| Compound | Space group | Case | Theory | Remark | γ<sub>surf</sub> [J/m^2] | experimental value |
|---|---|---|---|---|---|---|
| InGaAsSb | Pmm2 | (100) surface, 10.9 Å thick layer | LDA | doubtful: it includes the strain energy of another functional's geometry | 0.52 | - |
| δ2-MoN | - | (10-10) surface, 10.0 Å thick layer | PBE | doubtful: it includes the strain energy of another functional's geometry | 1.42 | - |
| B1 YN | - | (001) surface, 9.8 Å thick layer | PBE | - | 0.99 | - |
| InN | - | (10-10) surface, 9.2 Å thick layer | PET-OMAD-S (machine-learned potential) | - | 1.32 | - |
| A-type Y<sub>2</sub>O<sub>3</sub> | - | (0001) surface, 17.7 Å thick layer | PBEsol | - | 0.86 | Y2O3 (cubic, Ia-3): mean surface energy 1.66 J/m² (surface enthalpy) |
| SrGa4 | I4/mmm | (100) surface, 4.4 Å film | PET-OMAD-S (machine-learned potential) | - | 0.70 | - |
| Sr<sub>2</sub>Ag<sub>2</sub>AsPb | P-6m2 | (11-20) surface, 9.4 Å thick layer | revPBE+D3(BJ) | doubtful: it includes the strain energy of another functional's geometry | 0.96 | - |
| ZrNiAl-type YPdAl | - | (10-10) surface, 6.2 Å thick layer | PBE | - | 1.34 | - |